MACE-MPA-0 (machine-learned potential) run on Mo₂FeCoIr₄ intermetallic (space group Pmmm), (1,1) superlattice finished: ΔHf = -0.17 eV/atom
GGA-PBEsol run on NiPtZn₆ intermetallic (space group P4/mmm), (1,1) superlattice finished: ΔHf = -0.28 eV/atom
AM05 run on W₂Rh₄CuNi intermetallic (space group P4/nmm), (2,2) superlattice (remark: doubtful: it includes the strain energy of another functional's geometry) finished: ΔHf = -0.16 eV/atom
RPA@r2SCAN run on CsBiS2 (space group R3m) finished: ΔHf = -0.96 eV/atom
r2SCAN+rVV10 run on HfTiCr₄ intermetallic (space group F4̄3m), (1,1) superlattice finished: ΔHf = 0.08 eV/atom
rMS-RPBEl run on tin selenide Sn₃Se (space group Pmm2) finished: ΔHf = -0.11 eV/atom
GGA-PBEsol run on Ti₂TaWMo₂Co₂ (space group Pmm2), (2,2) superlattice finished: ΔHf = -0.05 eV/atom
MACE-MPA-0+D3(BJ) (machine-learned potential) run on hafnium iron arsenide Hf₂Fe₃As₂ (space group R3m) finished: ΔHf = -0.44 eV/atom